Simulation summary

compound; symmetry; method; theoretical band gap [eV]
Ga2Al2In3P7; Imm2, No. 44; HSE06 hybrid DFT; 2.27